{"formula": "GaN(0001)-(2×2):H with N adatoms", "case": "neutral B atom on Ga's site, 1.05 nm² simulation cell", "xc": "r2SCAN+rVV10", "remark": "this method missed its lab check; includes a rearrangement of the surface; the dopant has lost some of that site's bonds", "segregation energy from the fifth atomic layer to the top atomic layer (a site that bears an adatom) (negative if favourable) [eV]": 0.12}